First-principles data

Task: estimate the r2SCAN result for the (0001) surface plane of AlSc₃ (space group No. 194) (film 9.9 angstroms in thickness).
Answer: mean distance to the nearest neighbour 3.020 Å, distance between the film's outermost nuclei 7.645 Å and shortest distance between two atoms 2.961 Å

Q: What does PBE give for ordered Cd₀.₅Zn₀.₅O (space group No. 26)?
A: The energy of formation is -1.21 eV per atom.

Task: estimate the PBEsol result for a (101̄0) thin film of strontium (ca. 11 Å thick, outermost strontium exchanged for magnesium).
Answer: density of states within about 0.2 eV of the Fermi level 1.293 states/eV per atom

Q: What does PBE give for molybdenum?
A: The density of states within about 0.2 eV of the Fermi level is 0.610 states/eV per atom and the mean Fermi velocity is 8.173 10⁵ m/s.